{"formula": "PdBa4Te3", "sg": "#229", "xc": "r²SCAN+rVV10", "theoretical band gap [eV]": 0.73}
{"formula": "PtBaP", "sg": "#198", "xc": "DFT-r2SCAN", "plasma energy in r2SCAN [eV]": 1.66, "resistivity at 300 K of a square wire 8 nm wide in r2SCAN [μΩ cm]": 201.2, "phonon-limited resistivity at 77 K by Ziman's formula in r2SCAN [μΩ cm]": 21.18, "rise of the phonon-limited resistivity with temperature at 300 K in r2SCAN [% per K]": 0.369, "Drude lifetime of the electrons at 300 K in r2SCAN [fs]": 13.0, "ratio of the highest to the lowest resistivity by direction in r2SCAN": 1}
{"formula": "InCdLiS2", "sg": "#156", "xc": "DFT-r2SCAN", "magnetic moment [μB/atom]": 0.00}
{"formula": "CdAuCs3H4", "sg": "#140", "xc": "r²SCAN+rVV10", "volume [Å³/atom]": 28.6}